Simulation summary

Compound, System, Method, Remark, Mean optical permittivity
tetragonal (P42/nmc) Hf0.5Zr0.5O2 with Lu on 6.25% of the cation sites and compensating vacancies on 1.56% of the O sites, "clamped to the polar phase's (111) plane at 0% biaxial strain, in its own lowest orientation, one quasi-random Hf15Zr15Lu2O63 cell", DFT (LDA), not checked against measurements, 5.34
"Hf0.5Zr0.5O2 in the polar orthorhombic Pca2_1 structure with Al replacing 6.25% and Ga replacing 6.25% of the cations, charge-balanced by vacancies on 3.12% of the O sites", "zero stress, one Hf14Zr14Al2Ga2O62 special quasirandom structure (SQS)", DFT-HSE06, not checked against measurements; the polar phase is strongly distorted, 4.36
"Hf0.5Zr0.5O2:Al,Ta (12.5 and 12.5 cat%, respectively) in the monoclinic P21/c phase", "zero stress, one Hf12Zr12Al4Ta4O64 special quasirandom structure (SQS)", DFT-HSE06, not checked against measurements, 4.36
"polar o-HfO2 (Pca2_1) with a cation sublattice that is 12.5% V and 3.12% vacant, the vacancies compensating the V", "zero stress, one Hf27V4O64 special quasirandom structure (SQS)", DFT-r2SCAN, not checked against measurements, 4.99
"HfO2 in the tetragonal P42/nmc structure with Sc replacing 6.25% of the cations, charge-balanced by vacancies on 1.56% of the O sites", "polar-phase (111) in-plane lattice, ε∥ = +1%, this phase in its lowest-energy epitaxial orientation, single quasirandom Hf30Sc2O63 supercell", DFT-r2SCAN, "not checked against measurements; the tetragonal cell is distorted, and is tetragonal only on average", 4.66
tetragonal (P42/nmc) ZrO2 with Ca on 3.12% of the cation sites and compensating vacancies on 1.56% of the O sites, "clamped to the polar phase's (111) plane at +3% biaxial strain, in its own lowest orientation, one quasi-random Zr31CaO63 cell", DFT (LDA), "not checked against measurements; the tetragonal cell is distorted, and is tetragonal only on average", 5.40
Si-doped monoclinic ZrO2 (P21/c) with 3.12% of cation sites substituted, "zero stress, one Zr31SiO64 special quasirandom structure (SQS)", DFT-HSE06, not checked against measurements, 4.47
tetragonal (P42/nmc) phase of Hf0.5Zr0.5O2 with cation-site V on 12.5% of cation sites and anion-site N on 6.25% of anion sites, "zero stress, one Hf14Zr14V4O60N4 special quasirandom structure (SQS)", DFT (LDA), "not checked against measurements; the tetragonal cell is distorted, and is tetragonal only on average", 5.85
P42/nmc-phase Hf0.5Zr0.5O2 (tetragonal), "polar-phase (011) in-plane lattice, ε∥ = -1%, this phase in its lowest-energy epitaxial orientation, single quasirandom Hf16Zr16O64 supercell", DFT-PBEsol, not checked against measurements, 5.38
polar Pca2₁ HfO2 with cation-site fractions of 6.25% La and 6.25% Nb, "zero stress, one Hf28La2Nb2O64 special quasirandom structure (SQS)", DFT-PBEsol, not checked against measurements, 5.27
tetragonal (P42/nmc) phase of ZrO2 with cation-site Ta on 6.25% of cation sites and anion-site N on 3.12% of anion sites, "zero stress, one Zr30Ta2O62N2 special quasirandom structure (SQS)", DFT-r2SCAN, not checked against measurements, 5.19
"Hf0.5Zr0.5O2 in the tetragonal P42/nmc structure with Sc replacing 12.5% of the cations, charge-balanced by vacancies on 3.12% of the O sites", "polar-phase (111) in-plane lattice, ε∥ = -2%, this phase in its lowest-energy epitaxial orientation, single quasirandom Hf14Zr14Sc4O62 supercell", DFT (LDA), not checked against measurements, 5.33